Computed values

Within r2SCAN, monoclinic strontium palladium platinum hydride (Sr₂PdPtH₈) in C2/m is found to have a static dielectric constant of 11.4. monoclinic Be₂Zn₂Te₃S in Cm was studied in HSE06, where its calculated band gap equals 2.26 eV.